Computed values

According to PBEsol ΔSCF on r²SCAN+rVV10 geometries, a surface Ni atom (bonded to 9 Ni, and to O and C of the adsorbate; 0.1 Å above the adsorbate-free surface's top heavy atom; one of 2 alike) beside reacted Mo(CO)6 (split into C5MoO5 (on Ni) and CO (on Ni)) on clean Ni(111) (coverage 1.20 per nm²) (remark: its lab check passed, but had no case like this; other products may be lower; about the mean of a spin-split line) has a Ni 2p3/2 binding energy shift relative to the substrate peak of -0.23 eV.

According to DFT-r2SCAN, Ni_Al at the Σ5 (310)[001] STGB in L1₂ Al₃Sc (one solute atom per 1.06 nm²) (remark: not checked against measurements) has a Rice-Wang ΔW_sep per solute, most favorable free-surface site on either side of the fracture (< 0 embrittling) of 0.41 eV, a Δ(2γ_int), solute at its most stable site on either fracture surface of 0.06 J/m2 and an E_seg^FS (substitutional in bulk Al₃Sc → lowest-energy site on either fracture surface, negative = bound) of -0.78 eV.

According to r²SCAN+rVV10, the reaction O(surface) + 1/2 S2(g) → S(surface) + 1/2 O2(g) on pristine a-Al₂O₃ after substitution of S for 5.4 O/nm² (1.11 nm² cell) (remark: not checked against measurements; a rebuilt layer, which a real surface needn't reach; one patch of a glass that a learned potential made) has a ΔEr averaged over coverage from 0 to this value of 2.24 eV.

According to DFT-PBEsol, P diffusion in bulk Rh (remark: the same calculation in r2SCAN missed its lab check) has a vacancy-mediated migration barrier of substitutional P on Rh sites, as an P–vacancy pair of 0.79 eV and a migration barrier of the P interstitial or interstitialcy of 2.21 eV.